Simulation summary

According to HSE06 with spin–orbit coupling, holes in BaGa2As2O7 in R32 has a maximum PF/τ at 300 K of 14 ×10¹⁰ W/(m K² s), a maximum PF/τ at 600 K of 22 ×10¹⁰ W/(m K² s) and a maximum PF/τ at 900 K of 24 ×10¹⁰ W/(m K² s).